Simulation summary

- In2Ni9Fe (space group P4/mmm): DFT (r2SCAN) average Bader volume of Fe 10.2 Å³, average Bader volume of Ni 11.8 Å³, average Bader volume of In 14.0 Å³
- TcLi3H6 (space group Pnnm): DFT (r2SCAN) average Bader volume of Li 3.4 Å³, average Bader volume of Tc 16.1 Å³, average Bader volume of H 7.7 Å³
- Sn3AlZn4Sr2 (space group P-4m2): DFT (r2SCAN) average Bader volume of Sr 20.1 Å³, average Bader volume of Zn 20.0 Å³, average Bader volume of Al 20.2 Å³, average Bader volume of Sn 30.5 Å³
- BiRu2Sc (space group Fm-3m): DFT (r2SCAN) average Bader volume of Sc 9.9 Å³, average Bader volume of Ru 19.1 Å³, average Bader volume of Bi 19.5 Å³
- C16H15NO3S2 (space group P-1): r2SCAN+rVV10 average Bader volume of C 10.8 Å³, average Bader volume of H 6.5 Å³, average Bader volume of O 17.0 Å³, average Bader volume of N 13.6 Å³, average Bader volume of S 16.5 Å³
- Th3As2N2 (space group C2/m): DFT (r2SCAN) average Bader volume of Th 21.3 Å³, average Bader volume of As 32.6 Å³, average Bader volume of N 14.5 Å³
- AuHg3Br (space group R-3m): r2SCAN+rVV10 average Bader volume of Au 20.9 Å³, average Bader volume of Hg 27.7 Å³, average Bader volume of Br 34.6 Å³
- CoNdB5O10 (space group P21/c): r2SCAN+U average Bader volume of Nd 15.6 Å³, average Bader volume of Co 9.9 Å³, average Bader volume of B 1.3 Å³, average Bader volume of O 12.5 Å³